crystal & symmetry & functional & average volume per atom [Å^3/atom] \\
\hline
Co6Zn3Si2Ge & Cmmm & r²SCAN & 11.0 \\